Calculations on Fe(Co) in tetragonal BaCo2P4 in I4/mmm (1 in 8) with MACE-MPA-0 (machine-learned potential) yield a substitution energy of 0.0 eV. With PBEsol, we obtain for C(B) in monoclinic Ba2AgB2O6 in C2/m (1 in 6) a substitution energy of 1.7 eV. Calculations on Cd(Sr) in orthorhombic SrCu2O3 in Cmmm (1 in 6) with PBEsol yield a substitution energy of 4.5 eV. Calculations on H(C) (4-fold site) in rhombohedral Al6C3N2 in R-3m (1 in 9) with PBEsol (remark: doubtful) yield a substitution energy of 1.7 eV. Calculations on Zr(Hf) in tetragonal Hf2CoAl8 in P4/mmm (1 in 8) with MACE-MPA-0 (machine-learned potential) yield a substitution energy of -0.4 eV. Calculations on Sb(Sn) in stannite-type CZTSe (1 in 4) with LDA (remark: doubtful: it includes the strain energy of another functional's geometry) yield a substitution energy of 1.1 eV. With r²SCAN, we obtain for Cr substituting for Si in Bi4Si3O12 in I-43d (1 in 6) (remark: doubtful: two programs disagree under PBEsol) a substitution energy of 3.6 eV. Calculations on S(N) (site 3 of 6) in monoclinic Hf2Zr2N3 in Cm (1 in 18) with MS0 (remark: doubtful: it includes the strain energy of another functional's geometry) yield a substitution energy of 2.2 eV. With MACE-MPA-0 (machine-learned potential), we obtain for Cd(Au) (next to 3 In and 6 Lu) in trigonal LuAuIn in P31m (1 in 9) a substitution energy of 1.3 eV. Calculations on Bi(Si) (next to 1 Mo, 5 Si, 2 V and 2 W) in monoclinic V2WMoSi8 in P2/m (1 in 16) with r²SCAN+SOC (remark: doubtful: it includes the strain energy of another functional's geometry) yield a substitution energy of 3.7 eV. With HSE06, we obtain for Ag substituting for Ir in Mg4IrZn in I4/m (1 in 10) (remark: doubtful) a substitution energy of 1.3 eV. Calculations on As(O) in orthorhombic Ca3SiO in Imma (1 in 6) with r²SCAN yield a substitution energy of 6.7 eV. With HSE06+D3(BJ), we obtain for I(Se) (next to 3 Ti) in trigonal TiSn2S2Se4 in P-3m1 (1 in 16) (remark: doubtful: it includes the strain energy of another functional's geometry) a substitution energy of 0.0 eV. With PBEsol+D3(BJ), we obtain for Si(As) (site 1 of 2) in orthorhombic InGa5P3As3 in Pmm2 (1 in 6) (remark: doubtful: it includes the strain energy of another functional's geometry) a substitution energy of 1.4 eV. With PBEsol, we obtain for S(P) (site 3 of 3) in monoclinic InAl2P3 in Cc (1 in 24) a substitution energy of 0.1 eV. Calculations on C(N) in tetragonal LaPdGeN in P4/nmm (1 in 8) with MACE-MPA-0 (machine-learned potential) yield a substitution energy of 1.9 eV. With PBEsol, we obtain for Ge(Bi) in monoclinic ZnBi2O4 in C2/m (1 in 8) a substitution energy of 0.5 eV. Calculations on Mg(In) in orthorhombic InAl3PAs3 in Pmm2 (1 in 4) with HSE06 yield a substitution energy of 0.4 eV. With BEEF-vdW, we obtain for Bi(Ge) (next to 3 Hf and 6 Ru) in monoclinic HfRuGe in Cc (1 in 12) (remark: doubtful: it includes the strain energy of another functional's geometry) a substitution energy of 2.4 eV. Calculations on Ba(Sr) (3-fold site) in orthorhombic Sr5Pd2In in Fmmm (1 in 20) with r²SCAN+SOC (remark: doubtful: it includes the strain energy of another functional's geometry) yield a substitution energy of 0.1 eV. Calculations on P(O) in orthorhombic La2OS2 in Ibam (1 in 6) with LDA (remark: doubtful: it includes the strain energy of another functional's geometry) yield a substitution energy of 6.9 eV. With PBEsol, we obtain for Ga(Zn) (site 2 of 8) in trigonal Zn8S3Se4Te in P3m1 (1 in 24) a substitution energy of 1.4 eV. With r²SCAN+D3(BJ), we obtain for S substituting for Se (next to 2 Ca and 4 La) in CaLa3Se4 in Cmmm (1 in 16) (remark: doubtful: it includes the strain energy of another functional's geometry) a substitution energy of -0.4 eV. Calculations on Ta(Ca) in tetragonal Ca6YSe8 in I4/mmm (1 in 12) with MACE-MPA-0 (machine-learned potential) yield a substitution energy of 3.2 eV. Calculations on Ge(Hg) in montroydite (mercuric oxide) (1 in 16) with HSE06 (remark: doubtful: it includes the strain energy of another functional's geometry) yield a substitution energy of -1.7 eV. Calculations on Br(Te) (next to 4 Cd) in trigonal MgCd5S4Te2 in P3m1 (1 in 8) with r²SCAN yield a substitution energy of 0.0 eV. With r²SCAN, we obtain for Hg(Ga) in cubic RhCoZnGa in F-43m (1 in 8) (remark: doubtful) a substitution energy of 2.4 eV. With PET-OMat-S (machine-learned potential), we obtain for Sn substituting for As in In4P3As in Pmm2 (1 in 4) a substitution energy of 1.4 eV. With HSE06, we obtain for Ag(Au) in monoclinic Pt3Au in C2/m (1 in 9) a substitution energy of -0.3 eV. With PET-OMat-S+D3(BJ) (machine-learned potential), we obtain for Pb substituting for Bi (next to 6 Te) in Bi2Sb4Se3Te6 in P3m1 (1 in 6) a substitution energy of -0.1 eV. With HSE06, we obtain for S(Te) (site 2 of 4) in trigonal WMo2Se2Te4 in P3m1 (1 in 28) (remark: doubtful: it includes the strain energy of another functional's geometry) a substitution energy of -1.0 eV. With OFR2, we obtain for Ga(Ge) (site 7 of 9) in trigonal Sn2Ge9Si in P3m1 (1 in 36) (remark: doubtful: it includes the strain energy of another functional's geometry) a substitution energy of 0.0 eV.